Simulation summary

cubic CdTe(100) covered by cubic BaSe(100) | r²SCAN+rVV10 | work of separation 0.569 J/m² | shortest distance across 2.71 Å | interface dipole -1.45 eV
monoclinic ZrS₃(001) covered by hexagonal ZnO(112̄0) | r²SCAN+rVV10 | work of separation 0.388 J/m² | shortest distance across 2.68 Å | interface dipole 0.790 eV
Fm-3m MgS(100) on R-3m Sr3P2O8(01-12) | r²SCAN+rVV10 | work of separation 0.831 J/m² | shortest distance across 2.07 Å | interface dipole 1.69 eV
P-3m1 MgCl2(0001) on C2/m As2Te3(001) | r²SCAN+rVV10 | work of separation 0.166 J/m² | shortest distance across 3.45 Å | interface dipole -0.0798 eV
rhombohedral LaAlO₃(112̄0) covered by monoclinic InTaO₄(110) | r²SCAN+rVV10 | work of separation 2.11 J/m² | shortest distance across 1.91 Å | interface dipole -0.0576 eV
P4/mmm FePd(001) on F-43m BeS(110) | r²SCAN+rVV10 (remark: this method failed a lab check: work of separation) | work of separation 1.46 J/m²
Fm-3m NaBr(100) on F-43m CdS(100) | r²SCAN+rVV10 | work of separation 0.532 J/m² | shortest distance across 2.84 Å | interface dipole -0.706 eV
palmierite-type Ba₃V₂O₈(011̄2) covered by cubic NaF(100) | r²SCAN+rVV10 | work of separation 0.440 J/m² | shortest distance across 2.23 Å | interface dipole -0.226 eV
I4/mmm In(110) on P2/c NiWO4(010) | r²SCAN+rVV10 (remark: this method failed a lab check: work of separation) | work of separation 0.774 J/m²
Fm-3m Au(111) on C2/c CaGa4O7(110) | r²SCAN+rVV10 (remark: this method failed a lab check: work of separation) | work of separation 1.09 J/m²
fluorite-type HgF₂(111) covered by tetragonal TaAs(103) | r²SCAN+rVV10 (remark: this method failed a lab check: work of separation) | work of separation 1.76 J/m²
orthorhombic MoO₃(100) covered by tetragonal FeNi(100) | r²SCAN+rVV10 (remark: this method failed a lab check: work of separation) | work of separation 1.83 J/m²
α-Pa(101) covered by rutile IrO₂(110) | r²SCAN+rVV10 | work of separation 6.58 J/m² | shortest distance across 2.23 Å | contact potential 2.46 eV
scheelite CaWO₄(112) covered by fluorite CaF₂(111) | r²SCAN+rVV10 | work of separation 0.840 J/m² | shortest distance across 2.19 Å | interface dipole 0.170 eV
hexagonal PbI₂(0001) [4H polytype] covered by fcc Pt(111) | r²SCAN+rVV10 (remark: this method failed a lab check: work of separation) | work of separation 0.576 J/m²
monoclinic Cu₂SnS₃(010) covered by cubic Si(110) | r²SCAN+rVV10 | work of separation 2.35 J/m² | shortest distance across 2.23 Å | interface dipole -0.159 eV
rhombohedral GaBO₃(101̄1) covered by cubic SrS(100) | r²SCAN+rVV10 | work of separation 0.803 J/m² | shortest distance across 2.34 Å | interface dipole -1.60 eV
Im-3m Mo(100) on P42/mnm IrO2(110) | r²SCAN+rVV10 | work of separation 4.70 J/m² | shortest distance across 2.06 Å | contact potential -2.17 eV
cubic ScPt₃(100) covered by cubic TiN(100) | r²SCAN+rVV10 | work of separation 2.39 J/m² | shortest distance across 2.34 Å | contact potential -2.47 eV
Pnma Cr3C2(100) on Pnma SrHfO3(010) | r²SCAN+rVV10 (remark: this method failed a lab check: work of separation) | work of separation 2.26 J/m²
tetragonal AgGaS₂(101) covered by defect chalcopyrite ZnAl₂Te₄(100) | r²SCAN+rVV10 | work of separation 0.386 J/m² | shortest distance across 2.35 Å | interface dipole -0.364 eV
Pm-3n Nb3Te(110) on C2/c Ta2O5(100) | r²SCAN+rVV10 (remark: this method failed a lab check: work of separation) | work of separation 2.60 J/m²
Fm-3m LiI(111) on Fm-3m Li2Se(111) | r²SCAN+rVV10 | work of separation 0.597 J/m² | shortest distance across 2.49 Å | interface dipole -0.138 eV
P21/m MoTe2(001) on R-3 ZnSnF6(01-12) | r²SCAN+rVV10 (remark: this method failed a lab check: work of separation) | work of separation 0.199 J/m²